Simulation summary

Formula	Symmetry	System	Functional	CBM effective mass [m0]
C3H20N4O10	Fmm2	P = 4 GPa	r²SCAN+D3(BJ)-ATM	0.64